DFT results

C15b YbCu4In by DFT (r2SCAN) → Fermi-level DOS including spin-orbit effects 0.91 per eV per atom
RbHf2Se4 [#12] by r2SCAN+rVV10 → Fermi-level DOS including spin-orbit effects 0.34 per eV per atom
PdAuO2 [#12] by DFT (r2SCAN) → Fermi-level DOS including spin-orbit effects 0.13 per eV per atom
BaAu2AlGe [P4/nmm] by DFT (r2SCAN) → Fermi-level DOS including spin-orbit effects 0.43 per eV per atom
SrIn2Sn6 [Cmmm] by DFT (r2SCAN) → Fermi-level DOS including spin-orbit effects 0.41 per eV per atom
ScPt2Si3 [#12] by DFT (r2SCAN) → Fermi-level DOS including spin-orbit effects 0.23 per eV per atom, atomization energy per atom with SOC 5.50 eV atom⁻¹
Zr2Te [#12] by r2SCAN+rVV10 → Fermi-level DOS including spin-orbit effects 0.56 per eV per atom
Ti5Mn4Pt [#123] by DFT (r2SCAN) → Fermi-level DOS including spin-orbit effects 0.49 per eV per atom, atomization energy per atom with SOC 4.46 eV atom⁻¹
LaRhPtAl2 [#129] by DFT (r2SCAN) → Fermi-level DOS including spin-orbit effects 0.48 per eV per atom, atomization energy per atom with SOC 5.40 eV atom⁻¹
La4Bi4O3S8F [#121] by r2SCAN+rVV10 → Fermi-level DOS including spin-orbit effects 0.15 per eV per atom
Ti2NbSn [#63] by DFT (r2SCAN) → Fermi-level DOS including spin-orbit effects 0.88 per eV per atom
MgIrB [#187] by DFT (r2SCAN) → Fermi-level DOS including spin-orbit effects 0.25 per eV per atom, atomization energy per atom with SOC 5.19 eV atom⁻¹
LiPu4F10 [P-1] by DFT (r2SCAN) → Fermi-level DOS including spin-orbit effects 0.83 per eV per atom
SrAu3Sb2 [#2] by r2SCAN+rVV10 → Fermi-level DOS including spin-orbit effects 0.17 per eV per atom
Zr2NiPdAu2In2 [P-4m2] by DFT (r2SCAN) → Fermi-level DOS including spin-orbit effects 0.45 per eV per atom
HfZr3Ti [#63] by DFT (r2SCAN) → Fermi-level DOS including spin-orbit effects 1.06 per eV per atom, atomization energy per atom with SOC 5.43 eV atom⁻¹